First-principles data

At the PBEsol level, the (O(i) + F(i)) complex in diamond-cubic germanium in #227 (Cs-symmetric defect with net charge -1, using measured cell parameters) (remark: the cell may be too small) shows a mean O–Ge distance over 2 neighbors of the defect O atom in a 64-site cell with one k-point of 1.790 Å and a smallest bond length r(F–Ge) at the defect centre (64-site cell, one-point Brillouin-zone sampling) of 2.257 Å.
According to r2SCAN, the (H(i) + Mg(Sc)) complex in cubic scandium oxide in #206 (charge 0, C1 symmetry, atom: the defect's H, with 1 O and 1 Mg as neighbours) has an on-site IFC along the stiffest principal axis (rest of the lattice fixed) of 27.7 eV/Å², a middle eigenvalue of the on-site force-constant matrix with all other atoms held fixed of 5.07 eV/Å², an on-site force constant along the softest direction (all other atoms fixed) of 3.16 eV/Å² and an E_ZP(H) − E_ZP(D) in the harmonic approximation of 85 meV.
At the r2SCAN on r2SCAN+rVV10 geometries level, the reaction Ta-N + NH3 → Ta-NH2 + H-N of one molecule with one Ta-N bond in amorphous Ta3N5 (at one 2.06 Å bond picked as typical, with the attacked Ta bonded to 5 N, and the leaving N to 4 Ta at angles of 100°, 112° and 134° to the bond) (remark: barely checked against measurements; a learned potential made the glass; other bonds change too; probably about 0.2 eV too low, to judge by coupled cluster on molecules; the search is unsure in glasses with a metal; includes the molecule's move from another atom, where it may react more easily; the attacked bond doesn't fully break) shows a transition-state energy above the molecule's lowest state beside the bond of 1.58 eV.
According to harmonic transition-state theory on r2SCAN+rVV10//rev-vdW-DF2, the reaction Al(CH3)3* → Al(CH3)2* + CH3* on Al/Ni-terminated NiAl(110) precovered with 22.4 Ni per nm² (0.94 nm² cell) (remark: the same calculation in rev-vdW-DF2 missed its lab check on clean surfaces' barriers; may include the slab's own magnetism; an adsorbed state may be short-lived; the surface itself rearranges; the program warned about an electronic state; the layer rearranges into a lower form than its reference) has a log10 of the reverse rate constant in s⁻¹ at 300 °C, per site at unit coverages of 8.2.
At the LAK with a full core hole on r2SCAN geometries level, an O atom (neighbours Zn at 1.90 Å (which has 4 O), Zn at 1.91 Å (4 O), Zn at 1.96 Å (4 O), In at 2.17 Å (6 O)) in amorphous oxide of In and Zn in the atomic ratio 1:3 (defect-free, melt-quenched sample 5, broadened by 1 eV, energy scale aligned to the experimental peak of ZnO) (remark: not checked against measurements; a learned potential made the glass) shows an O K-edge absorption cross section at the 1st of 2 peaks of 1.19 Mb and a σ_peak (O K-edge, 2nd of 2 peaks) of 0.86 Mb.
According to RPBE//r2SCAN+rVV10, the reaction Zr* + 4 F* + 2 Hacac(g) → Zr vacancy + ZrF2(acac)2(g) + 2 HF(g) at a top Zr atom (originally bonded to 6 F; already out on the surface, 6.4 Å from its lattice site) on fluorinated monoclinic ZrO2(-111), with 18.0 F per nm² (in a rebuilt form of the surface, 1.33 nm² cell) (remark: r2SCAN+rVV10 missed its lab check on which materials etch; the last uptake includes an O atom's return to its site; the surface has many rebuilt forms, and lower ones may exist; the surface is metastable, as it has a lower form) has a net reaction energy per atom removed of 1.21 eV.
According to r2SCAN+rVV10 + harmonic transition-state theory on rescaled r2SCAN geometries and vibrations, S migration by the interstitial mechanism in Ni3Al in Pm-3m (under 1 bar each of H2S and H2, as if the solution stayed dilute and no compound formed) (remark: not checked against measurements; run without spin, though r2SCAN would give the crystal moments) has a base-10 logarithm of the permeability in atoms per meter per second at 100 °C of -21.7, a base-10 logarithm of the permeability in atoms per meter per second at 400 °C of -3.1 and a base-10 logarithm of the permeability in atoms per meter per second at 800 °C of 5.7.
According to ωB97X-D3(BJ), an intermediate of the gas-phase ligand exchange Hf(N(CH3)2)4 + AlH(CH3)2 → HfH(N(CH3)2)3 + Al(N(CH3)2)(CH3)2 (spin multiplicity 1, containing both the breaking and the forming bonds) has a S − ΣS(free reactants) at 298 K, 1 bar of -210.5 J/(mol K), a length of the extra hafnium-aluminum bond connecting the two reaction partners of 3.02 Å, a Mayer bond order for the additional inter-reactant Hf-Al bond of 0.16 and an overall charge on the first reactant's atoms by Hirshfeld (stockholder) partitioning of 0.15 e.
According to r2SCAN on HSE06 geometries, the (v(C) + v(C)) complex in cubic diamond (carbon) (charge -1, spin 1/2, about Cs symmetry, nucleus: C with 3 C at 1.49 to 1.51 Å, 3.04 Å from the atom with the most spin, mean of 2 alike) (remark: may be spin-contaminated) has a spin density integrated over the atom's Voronoi cell of -0.516 electrons.
At the DD-r2SCAN level, the (Y(Ti) + Mg(Ti)) complex in anatase titanium dioxide (ground-state structure at each charge state q) (remark: the pair may not be bound; its two charges lie on unlike sites or axes; not checked against measurements) shows a (−1/−3) defect level above the top of the valence band of 1.56 eV, a pressure coefficient of the (-1/-3) transition level relative to the valence band maximum of -2 meV/GPa and a pressure coefficient of the energy separation from the (-1/-3) level up to the CBM of 1 meV/GPa.
According to r2SCAN, an ordered alloy with In on 1 of 16 Ru sites in ruthenium in #194 (neutral Ru15In supercell, space group P-6m2, uniaxial tension along [0001], all other stress components relaxed) (remark: run without spin, though a magnetic state lies lower at the highest stress) has a transverse strain along [2-1-10] at 1% tensile strain of -0.3 %, a transverse strain along [2-1-10] at 2.5% tensile strain of -0.6 %, a transverse strain along [2-1-10] at 5% tensile strain of -1.1 %, a transverse strain along [2-1-10] at 7.5% tensile strain of -1.5 %, a transverse strain along [2-1-10] at 10% tensile strain of -2.0 % and a transverse strain along [2-1-10] at 12.5% tensile strain of -2.4 %.
According to r2SCAN ΔSCF on r2SCAN+rVV10 geometries, an O atom (in C6H14O2Ti; bonded to C and Ti, and to Hf of the surface) of the adsorbed product of the step O-H* + O-Ti(OiPr)3* → (O)2Ti(OiPr)2* + iPrOH (earlier: Ti(OiPr)4 binds at O-H and loses OiPr as iPrOH) on hydroxylated monoclinic HfO2(-111), with 2.3 terminal OH and 2.3 bridging OH per nm² (coverage 0.76 per nm²) (remark: its lab check passed, but had no case like this; the product may have lower forms) has an O 1s core-level binding energy (CLBE, from the surface's pre-adsorption vacuum level, aligned to one measured peak) of 535.92 eV, an oxygen 1s core-electron binding energy shift (ΔCEBE) from the same level in the substrate of 0.71 eV, an O 1s XPS shift due to initial-state effects, measured from the substrate's own peak of 0.27 eV and a ΔBE_final(O 1s) vs. substrate peak of 0.44 eV.
According to ωB97M-V/SMD//B3LYP-D4, the first transition state in the aqueous cleavage of the Si-O bond of Si(CH3)2-O in the ring Si(CH3)2O(SiH2O) (a cluster model of a low-k organosilicate) by HF (3 further explicit waters, etchant at 1 mol/L, associative path; at this point: Si-F forms and H transfer) (remark: a structure keeps a stray imaginary mode) has a Wiberg bond index of the Si–O bond to the leaving group of 0.58, an IAO-derived charge of the silicon center of 1.68 e, an IAO charge on the leaving O of -1.06 e and a Wiberg index of the developing Si···F bond of 0.16.
According to PBE0-D3(BJ)/SMD//B3LYP-D4 with no outer waters, the reaction [Zn(H2O)6]²⁺ + C6H15NO3 ⇌ [Zn(C6H15NO3)(H2O)2]²⁺ + 4 H2O in aqueous solution (ligand, in any protonation state: triethanolamine) (remark: the same calculation in ωB97M-V/SMD missed its lab check; the method's mean absolute error on like measurements is 10.0 log units) has a log K for binding at 25 °C of 9.6.
According to r2SCAN+rVV10, polar o-ZrO2 with 12.5% of the cations replaced by Al and 3.12% of the O sites left vacant as compensation (Zr28Al4O62 SQS supercell, one configuration, matched to the polar phase's (111) plane at 0% biaxial strain, own lowest-energy orientation) (remark: not checked against measurements; the best-oriented polar phase is strongly distorted) has a shortest pseudocubic lattice parameter of 5.002 Å, an intermediate pseudocubic lattice constant of 5.081 Å and a longest pseudocubic lattice parameter of 5.248 Å.
According to HSE06-D3(BJ)//r2SCAN+rVV10, the reaction Mg* + F* + Htfac(g) → Mg(tfac)* + HF(g) (tfac = trifluoroacetylacetonate) at a top Mg atom (originally bonded to 5 F) on (110)-oriented MgF2 surface (1.58 nm² slab cell) (remark: not checked against measurements) has a reaction energy of the ligand's uptake of -0.55 eV.
According to r2SCAN with semicore states, an In atom (bonded to 6 O at 2.12 to 2.43 Å) in amorphous oxide of In and Zn in the atomic ratio 5:1 (pristine, quenched model 4) (remark: such values missed their lab check, which had only other elements; a learned potential made the glass) has a C_Q(¹¹⁵In) of -262 MHz.
According to DD-PBE0 on HSE06 geometries, the (Nb(Zr) + Cl(O)) complex in monoclinic zirconia in #14 (charge -1, spin 1/2, on the O site with 3 Zr at a mean 2.09 Å, about C1 symmetry, nucleus: Nb with 6 O at 2.12 to 2.34 Å and 1 Cl at 2.39 Å, part of the defect and with the most spin) (remark: transition-metal guests' couplings missed their lab check; much of the isotropic part may be the PAW potential's error; the PAW potential put a test molecule's isotropic part far off; the orbital term is left out, and may be large) has an isotropic HFCC of niobium-93 of -285 MHz.
At the transition-state theory on rev-vdW-DF2//r2SCAN+rVV10 level, the etch step (*NH)SiF(CH3)2 + HF(g) + NH3(g) → *NH2 + NH3(g) + SiF2(CH3)2(g) (HF breaking the last Si-N back bond, with NH3 as the proton's relay) on (101) surface of α-cristobalite SiO2 with a single-silanol density of 4.9 nm⁻² (A_cell = 1.63 nm²) (remark: r2SCAN+rVV10 missed its lab check on barriers; a higher saddle may lie on the way; a proton is already shared or passed in the adsorbed state; the products lie above the transition state) shows a log10(k/s⁻¹) for barrier crossing from the adsorbed state at 25 °C of 1.4, a log10(k/s⁻¹) for barrier crossing from the adsorbed state at 250 °C of 6.7 and a log10(k/s⁻¹) for barrier crossing from the adsorbed state at 600 °C of 9.6.
At the harmonic transition-state theory on optB88-vdW//rev-vdW-DF2 level, the reaction of adsorbed MoBr4 with adsorbed SiH3 to adsorbed MoBr3 and adsorbed SiH3Br on Si-terminated hexagonal MoSi2(10-11) (remark: the same calculation in rev-vdW-DF2 missed its lab check on barriers; the surface itself rearranges; the path's real top is probably higher; only an estimate, as no saddle converged; further bonds break past the saddle) shows a log10(k_f/s⁻¹) at 200 °C, per site at unit coverages of 5.3, a log10(k_f/s⁻¹) at 300 °C, per site at unit coverages of 6.6, a log10(k_f/s⁻¹) at 400 °C, per site at unit coverages of 7.5 and a log10 of the reverse rate constant in s⁻¹ at 300 °C, per site at unit coverages of 8.6.
According to rev-vdW-DF2//r2SCAN+rVV10, the ligand transfer F* + HCl → Cl* + HF, which hands Cl to a top Ga atom (originally bonded to 5 F) on GaF3(01-12) at its fivefold site (2.01 nm² slab cell) (remark: not checked against measurements) has a lowest bound-state energy found, referenced to the separated reactants of -1.44 eV.
At the r2SCAN+rVV10//rev-vdW-DF2 level, the reaction Al(CH3O)(CH3)2* → Al(CH3O)(CH3)* + CH3* on Al-terminated D023-ZrAl3(110) (remark: the same calculation in rev-vdW-DF2 missed its lab check; no saddle, as the path falls straight to the products; the top lies below the separated reactants or products) shows an energy barrier of the proposed pathway from the adsorbed reactant of -0.07 eV and a maximum energy along the proposed reaction path, relative to the gas-phase reactant of -2.23 eV.
At the r2SCAN+rVV10 level, the reaction Al* + 3 F* + 2 SiI4(g) → Al vacancy + AlFI2(g) + 2 SiFI3(g) at a top Al atom (originally bonded to 6 F) on six-coordinate site of α-AlF3(01-12) (1.92 nm² slab cell) (remark: this method missed its lab check on which materials etch) shows a net reaction energy per atom removed of 5.26 eV.
According to PBEsol on r2SCAN geometries, Ta(Al) in AlMo3 in #223 (Δμ_i ≤ 0 and vacancy E_f ≥ 0 as the only bounds on the rich limits, no limits from other compounds) (remark: not checked against measurements) has a heat of solution of bulk tantalum at the Mo-rich limit of 0.43 eV and a heat of solution of bulk tantalum at the Al-rich limit of 1.38 eV.